v2-sregTM predicts that MoCu intermetallic (Pmma) has an electronic density of states near the Fermi level (within about 0.2 eV) of 0.726 states/eV per atom and a mean magnitude of the group velocity on the Fermi surface of 3.791 10⁵ m/s.

r2SCAN+SOC predicts that Au2AgZn intermetallic (P4/mmm) (8 GPa) has an electronic density of states near the Fermi level (within about 0.2 eV) of 0.255 states/eV per atom and a mean magnitude of the group velocity on the Fermi surface of 11.85 10⁵ m/s.

DFT-r2SCAN gives Y2PdAg intermetallic (Fm-3m) an electronic density of states near the Fermi level (within about 0.2 eV) of 0.665 states/eV per atom and a mean magnitude of the group velocity on the Fermi surface of 5.733 10⁵ m/s.

DFT-HSE06 predicts that the lanthanum cobalt boride LaCo2B2 (I4/mmm) has an electronic density of states near the Fermi level (within about 0.2 eV) of 0.308 states/eV per atom.

SCAN gives tungsten digermanide (WGe2) (I4/mmm) (ε_[110] = +0.5%, uniaxial) an electronic density of states near the Fermi level (within about 0.2 eV) of 0.176 states/eV per atom and a mean magnitude of the group velocity on the Fermi surface of 4.765 10⁵ m/s.

DFT-PBEsol predicts that SrPtPdZn (R3m) has an electronic density of states near the Fermi level (within about 0.2 eV) of 0.319 states/eV per atom and a mean magnitude of the group velocity on the Fermi surface of 6.833 10⁵ m/s.

DFT-r2SCAN predicts that ordered Ga0.5Al1.5NAs (P3m1) (using the GaAl3N2P2 cell parameters) has an electronic density of states near the Fermi level (within about 0.2 eV) of 0.067 states/eV per atom.

DFT-HSE06 gives Au4Li (I4/mmm) an electronic density of states near the Fermi level (within about 0.2 eV) of 0.260 states/eV per atom.